Simulation summary

Formula & Case & Method & Remark & Si···Si distance in the TS, breaking bond [angstrom] & ν_imag of the transition state (magnitude, slab frozen) [cm-1] & net charge on the adsorbate at the saddle point (Bader partitioning) [e] & ZPVE correction to the forward barrier height [eV] \\
\hline
reaction Si2H6* → 2 SiH3* on Ni-terminated δ-Ni2Si(100) (axes b < a < c) precovered with 5.7 CO per nm² & 1.05 nm² cell & rev-vdW-DF2 & the layer rearranges into a higher form than its reference, and a lower one may exist & 3.24 & 348 & 0.33 & -0.03 \\